Computed values

Within PBEsol on HSE06 geometries, S on N's site next to a vacancy of Ga in wurtzite GaN in P63mc (charge -1, spin 1/2, about C1 symmetry, nucleus: Ga with 3 N at 1.92 to 1.94 Å and 1 S at 2.27 Å, 5.27 Å from the atom with the most spin) is found to have a quadrupole coupling eQVzz/h of ⁶⁹Ga of 21.5 MHz and a net spin on the atom (in its Voronoi cell) of 0.005 electrons. F on O's site next to Li on Ga's site in β-Ga2O3 in C2/m (charge +1, spin 1, on the Ga site with 4 O at a mean 1.84 Å and the O site with 3 Ga at a mean 1.91 Å, about Cs symmetry, nucleus: Ga with 4 O at 1.82 to 1.89 Å, 1.89 Å from the atom with the most spin, mean of 2 alike) was studied in PBEsol on HSE06 geometries (remark: the sign means little, as η is near 1), where its quadrupole coupling eQVzz/h of ⁶⁹Ga equals 17.9 MHz.